Calculated properties

the HF-aided reaction of Si(NH2)3-NHSiH3 (SiN cluster model) with liquid water to break the Si-N bond (with 3 extra explicit water molecules and 1 M etchant, via an associative route) was studied in ωB97M-V/SMD//B3LYP-D4 (remark: this method missed its lab check; ωB97M-V's Si-N barriers are far below those from measured etch rates), where its gas-phase electronic part of the Gibbs energy barrier at 25 °C equals 16.1 kJ/mol, its continuum solvation part of the Gibbs energy barrier at 25 °C equals -0.1 kJ/mol, its zero-point part of the Gibbs energy barrier at 25 °C equals 4.7 kJ/mol, its thermal enthalpy part of the Gibbs energy barrier at 25 °C equals -5.4 kJ/mol and its entropic (-TΔS) part of the Gibbs energy barrier at 25 °C equals 14.8 kJ/mol. Within ωB97M-V/SMD//B3LYP-D4, the aqueous cleavage of the Si-O bond of C6H18O3Si3 (SMILES C[Si]1(C)O[Si](C)(C)[O:2][Si:1](C)(C)O1, between its mapped atoms) by OH⁻ (with 3 extra explicit water molecules and 1 M etchant, via an associative route) (remark: this method missed its lab check) is found to have a gas-phase electronic part of the Gibbs energy barrier at 25 °C of -60.1 kJ/mol, a continuum solvation part of the Gibbs energy barrier at 25 °C of 56.4 kJ/mol, a zero-point part of the Gibbs energy barrier at 25 °C of 10.3 kJ/mol, a thermal enthalpy part of the Gibbs energy barrier at 25 °C of -2.2 kJ/mol and an entropic (-TΔS) part of the Gibbs energy barrier at 25 °C of 60.4 kJ/mol. the aqueous Si(OSiH3)2(OH)-OSiH3 + H3PO4 + H3O⁺ reaction (Si–O cleavage, SiO2 cluster model) (reactants plus 3 explicit H2O, preformed etchant complex conc. 1 M, associative mechanism) was studied in ωB97M-V/SMD//B3LYP-D4 (remark: this method missed its lab check), where its gas-phase electronic part of the Gibbs energy barrier at 25 °C equals -45.6 kJ/mol, its continuum solvation part of the Gibbs energy barrier at 25 °C equals 40.8 kJ/mol, its zero-point part of the Gibbs energy barrier at 25 °C equals 7.9 kJ/mol, its thermal enthalpy part of the Gibbs energy barrier at 25 °C equals -5.6 kJ/mol and its entropic (-TΔS) part of the Gibbs energy barrier at 25 °C equals 73.1 kJ/mol. the aqueous cleavage of the Ge-H bond of GeH(GeH3)2-H (a cluster model of germanium) by OH⁻ with N(CH3)4⁺ (microsolvated by 3 additional H2O, c(preassociated etchant) = 1 mol/L, direct path without an adduct) was studied in ωB97M-V/SMD//B3LYP-D4 (remark: this method missed its lab check; rough, as its top isn't a saddle; ωB97M-V's barriers for Ge and SiGe are far above those from measured etch rates), where its gas-phase electronic part of the Gibbs energy barrier at 25 °C equals 129.1 kJ/mol, its continuum solvation part of the Gibbs energy barrier at 25 °C equals -64.7 kJ/mol, its zero-point part of the Gibbs energy barrier at 25 °C equals -4.8 kJ/mol, its thermal enthalpy part of the Gibbs energy barrier at 25 °C equals 4.2 kJ/mol and its entropic (-TΔS) part of the Gibbs energy barrier at 25 °C equals 45.7 kJ/mol.